{"formula": "AgCu₂Ga₂", "sg": "P4/mbm", "case": "Pt-for-Cu substitution, 1 in 12", "xc": "r²SCAN", "ΔE_sub [eV]": -1.33}
{"formula": "ZrPdAs", "sg": "P6₃/mmc", "case": "Au-for-Pd substitution, 1 in 12", "xc": "optB88-vdW", "remark": "doubtful: it includes the strain energy of another functional's geometry", "ΔE_sub [eV]": 0.96}
{"formula": "Sr-åkermanite (Sr₂MgSi₂O₇)", "case": "La-for-Sr substitution, 1 in 8", "xc": "r²SCAN", "ΔE_sub [eV]": 1.53}
{"formula": "ordered PbS₀.₂Se₀.₈", "sg": "I4/m", "case": "Ge-for-Pb substitution (next to 2 S and 4 Se), 1 in 15", "xc": "MACE-MPA-0 (machine-learned potential)", "ΔE_sub [eV]": 0.84}
{"formula": "Ca₂PtAu", "sg": "P4/mmm", "case": "Cu-for-Au substitution, 1 in 8", "xc": "GGA-PBEsol", "ΔE_sub [eV]": 1.43}
{"formula": "MgNi2P2", "sg": "I4/mmm", "case": "Mn substituting for Ni, 1 in 10", "xc": "SevenNet-0 (machine-learned potential)", "ΔE_sub [eV]": -0.08}
{"formula": "gamma-TiAl", "case": "Si-for-Ti substitution, 1 in 16", "xc": "r²SCAN", "ΔE_sub [eV]": 0.30}
{"formula": "Pd₂B", "sg": "Pnnm", "case": "Ge-for-Pd substitution, 1 in 16", "xc": "r²SCAN", "ΔE_sub [eV]": 2.30}
{"formula": "MnAl", "sg": "Pm-3m", "case": "Ag-for-Al substitution, 1 in 16", "xc": "BEEF-vdW", "remark": "doubtful: it includes the strain energy of another functional's geometry", "ΔE_sub [eV]": 1.55}
{"formula": "Pt2S2SeTe", "sg": "P3m1", "case": "Sb substituting for Te (site 2 of 2), 1 in 6", "xc": "r²SCAN+D3(BJ)", "ΔE_sub [eV]": 0.03}
{"formula": "Cr₃Si", "sg": "Pm-3n", "case": "Ge-for-Cr substitution, 1 in 24", "xc": "MACE-MPA-0 (machine-learned potential)", "ΔE_sub [eV]": 1.60}
{"formula": "Rb₃RhH₆", "sg": "Fm-3m", "case": "Ba-for-Rb substitution (6-fold site), 1 in 12", "xc": "r²SCAN", "ΔE_sub [eV]": 1.01}
{"formula": "La₉AlSn₂", "sg": "P4/mmm", "case": "Bi-for-Sn substitution, 1 in 4", "xc": "PET-OMat-S (machine-learned potential)", "ΔE_sub [eV]": -0.05}
{"formula": "SrPd₄Ag", "sg": "F-43m", "case": "Ba-for-Sr substitution, 1 in 4", "xc": "HSE", "ΔE_sub [eV]": 0.41}
{"formula": "ScAg5", "sg": "P4/mmm", "case": "Au substituting for Ag (next to 10 Ag), 1 in 20", "xc": "r²SCAN", "ΔE_sub [eV]": -0.22}
{"formula": "Ga₇Te₁₀", "sg": "R32", "case": "Pt-for-Te substitution (site 3 of 5), 1 in 20", "xc": "optB88-vdW", "remark": "doubtful: it includes the strain energy of another functional's geometry", "ΔE_sub [eV]": 1.11}